Calculated properties

When Mg on Ga's site next to interstitial H in zinc-blende GaP (F-43m) (charge -1, spin 1/2, about Cs symmetry, nucleus: P with 4 Ga at 2.35 to 2.37 Å, 2.37 Å from the atom with the most spin) is calculated with PBEsol on HSE06 geometries (remark: this charge is never the stable one; the isotropic part lacks core polarization; in a test radical the isotropic part was over 25% off the all-electron value), the isotropic ³¹P hyperfine coupling constant is 160 MHz and the ³¹P anisotropic hyperfine coupling constant b (A∥ = a + 2b) is 14.4 MHz.